crystal, case, theory, remark, result
amorphous Ga-Zn oxide (Ga:Zn = 5:1), "Ga atom (bonded to 5 O; 3.49 Å from the defect) at an O vacancy holding two H (charge 0; as two H on metals; the missing O was bonded to 3 Ga; nearest metals Ga at 1.7 Å, Ga at 1.9 Å, Ga at 2.3 Å, Ga at 3.3 Å and Ga at 3.4 Å)", DFT-r2SCAN, such values missed their lab check; a learned potential made the glass, nuclear quadrupole coupling constant C_Q of ⁷¹Ga 9.8 MHz; EFG asymmetry parameter η 0.34
amorphous Ga2O3, "Ga atom (bonded to 4 O at 1.85 to 1.91 Å), defect-free, quenched sample 8", LAK on r²SCAN geometries, such values missed their lab check; a learned potential made the glass, nuclear quadrupole coupling constant C_Q of ⁷¹Ga 20.5 MHz
amorphous ternary oxide containing gallium and zinc in a mole ratio of 1 to 1, "Ga atom (bonded to 4 O at 1.82 to 1.89 Å) (the higher in coupling of 2 such), non-defective cell, melt-quench realization 7", r²SCAN with semicore states, such values missed their lab check; a learned potential made the glass, nuclear quadrupole coupling constant C_Q of ⁷¹Ga -13.8 MHz
non-crystalline In–Ga–Zn oxide with [In]:[Ga]:[Zn] = 1:4:1, "Ga atom (bonded to 5 O; 2.42 Å from the defect) at interstitial H (charge -1; as a hydroxyl; nearest metals Ga at 2.4 Å, Ga at 2.5 Å, In at 2.5 Å, Ga at 3.3 Å and Ga at 3.5 Å)", HSE06 on r²SCAN geometries, "such values missed their lab check; a learned potential made the glass; the structure isn't a minimum in HSE06; metals trap two of the electrons, and in HSE06 such forms are almost never as stable as charge +1; includes a lasting rearrangement of the glass", nuclear quadrupole coupling constant C_Q of ⁷¹Ga -10.6 MHz
non-crystalline In–Ga–Zn oxide with [In]:[Ga]:[Zn] = 2:3:1, "Ga atom (bonded to 4 O at 1.80 to 1.98 Å), non-defective cell, melt-quench realization 6", LAK on r²SCAN geometries, such values missed their lab check; a learned potential made the glass, nuclear quadrupole coupling constant C_Q of ⁷¹Ga 25.0 MHz
amorphous InGaZnO4, "Ga atom (bonded to 4 O; 3.24 Å from the defect) at an O vacancy with one H 4.2 Å away (charge -1; as H on metal; the missing O was bonded to 2 In, 1 Ga and 1 Zn; the metals nearest to the vacant site are In at 1.6 Å, In at 2.0 Å, Zn at 2.2 Å, Ga at 3.3 Å and Ga at 3.4 Å)", LAK on r²SCAN geometries, "such values missed their lab check; a learned potential made the glass; metals trap two of the electrons, and in HSE06 such forms are almost never as stable as charge +1", nuclear quadrupole coupling constant C_Q of ⁷¹Ga 25.2 MHz
amorphous In-Ga oxide (In:Ga = 1:5), "Ga atom (bonded to 4 O; 3.63 Å from the defect) at an O vacancy (charge 0; the missing O was bonded to 1 In and 2 Ga; nearest metals Ga at 1.3 Å, Ga at 1.8 Å, In at 2.4 Å, Ga at 3.3 Å and Ga at 3.6 Å)", DFT-r2SCAN, such values missed their lab check; a learned potential made the glass, nuclear quadrupole coupling constant C_Q of ⁷¹Ga 11.0 MHz; EFG asymmetry parameter η 0.31
amorphous ternary oxide containing gallium and zinc in a mole ratio of 2 to 1, "Ga atom (bonded to 4 O; 2.43 Å from the defect) at interstitial H (charge +1; as a hydroxyl; nearest metals Ga at 2.4 Å, Zn at 2.5 Å, Zn at 2.6 Å, Ga at 2.8 Å and Ga at 3.1 Å)", LAK on r²SCAN geometries, such values missed their lab check; a learned potential made the glass, nuclear quadrupole coupling constant C_Q of ⁷¹Ga -18.5 MHz
amorphous In-Ga oxide (In:Ga = 1:2), "Ga atom (bonded to 4 O; 3.53 Å from the defect) at an O vacancy holding one H (charge +1; as H on metal; the missing O was bonded to 2 In and 1 Ga; nearest metals Ga at 1.9 Å, In at 2.7 Å, Ga at 3.0 Å, Ga at 3.2 Å and In at 3.2 Å)", HSE06 on r²SCAN geometries, such values missed their lab check; a learned potential made the glass, nuclear quadrupole coupling constant C_Q of ⁷¹Ga 20.1 MHz
non-crystalline In–Ga–Zn oxide with [In]:[Ga]:[Zn] = 1:1:2, "Ga atom (bonded to 4 O at 1.81 to 1.88 Å), non-defective cell, melt-quench realization 8", r²SCAN with semicore states, such values missed their lab check; a learned potential made the glass, nuclear quadrupole coupling constant C_Q of ⁷¹Ga -13.1 MHz
non-crystalline In–Ga–Zn oxide with [In]:[Ga]:[Zn] = 3:2:1, "Ga atom (bonded to 4 O; to 5 O without the defect; 3.60 Å from the defect) at an O vacancy (charge +2; the missing O was bonded to 1 In and 2 Ga; nearest metals In at 1.9 Å, Ga at 2.2 Å, Ga at 2.7 Å, Ga at 3.4 Å and Ga at 3.5 Å)", LAK on r²SCAN geometries, such values missed their lab check; a learned potential made the glass; includes a lasting rearrangement of the glass, nuclear quadrupole coupling constant C_Q of ⁷¹Ga -24.2 MHz
amorphous In-Ga-Zn oxide (In:Ga:Zn = 2:1:1), "Ga atom (bonded to 5 O; 2.83 Å from the defect) at an O vacancy holding one H (charge -1; as H on metal; the missing O was bonded to 3 In and 1 Zn; nearest metals Zn at 1.7 Å, In at 1.9 Å, In at 2.0 Å, In at 2.4 Å and Ga at 3.7 Å)", LAK on r²SCAN geometries, "such values missed their lab check; a learned potential made the glass; it may ionize in a larger cell; metals trap two of the electrons, and in HSE06 such forms are almost never as stable as charge +1", nuclear quadrupole coupling constant C_Q of ⁷¹Ga -11.2 MHz
amorphous In-Ga oxide (In:Ga = 2:1), "Ga atom (bonded to 5 O; 2.93 Å from the defect) at interstitial H (charge -1; as H on metal; nearest metals In at 1.8 Å, Ga at 2.5 Å, Ga at 2.8 Å, Ga at 2.9 Å and Ga at 3.0 Å)", HSE06 on r²SCAN geometries, such values missed their lab check; a learned potential made the glass; usually not the lowest form at this charge; includes a lasting rearrangement of the glass, nuclear quadrupole coupling constant C_Q of ⁷¹Ga 24.7 MHz